Calculated properties

At the rev-vdW-DF2 level, the band of the bend of GeH bonded to Ge and two Si (2 modes per cell) at the reacting site after the step SiH3CH3(g) → SiH2CH3* + H* (at the two atoms of one dimer (bare Ge and bare Ge)) on Si(001)-(2×1) surface terminated with hydrogen except at the reaction site (lateral cell size 2.4 nm²) (remark: the product may have lower forms) shows an intensity-weighted average harmonic wavenumber of 539 1/cm.

According to rev-vdW-DF2, the band of the umbrella of CH3 bonded to Si (2 modes per cell) at the reacting site after the step O-H* + SiMe3(NMe2) → O-SiMe2(NMe2)* + CH4 on SiO2 (amorphous, surface OH: 4.1 nm⁻²) (lateral cell size 1.5 nm²) (remark: such values missed their lab check in r2SCAN+rVV10; one small patch, and a learned potential made the glass; the product may have lower forms) has an intensity-weighted average harmonic wavenumber of 1256 1/cm.

According to DFT (PBEsol), the band of the C-H stretch of CH3 bonded to Al and Si (one mode per cell) at the reacting site after the step SiMe3(NMe2) → SiMe3* + NMe2* on bare AlN(10-10) (0.9 nm² cell) (remark: the product may have lower forms) has a harm. freq. of 2989 1/cm.

At the DFT (PBEsol) level, the band of the antisymmetric Hf-O stretch of O bonded to three Hf (mixed with the skeletal bend at Hf bonded to Br and six O; one mode per cell) at the reacting site after the step O-H* + HfBr4 → O-HfBr3* + HBr on hydroxylated monoclinic HfO2(-111) slab carrying 2.3 bridging and 2.3 terminal OH groups per square nanometer (lateral cell size 1.3 nm²) (remark: such values missed their lab check in r2SCAN+rVV10; the product may have lower forms) shows a harm. freq. of 651 1/cm.